compound; symmetry; case; theory; calculated band gap [eV]
MgTiRhTl; F-43m; -; GW (G0W0@r²SCAN); 0.78
TiMo2Se6; P3m1; -1% biaxial strain in the (0001) plane; MS-B86bl; 0.00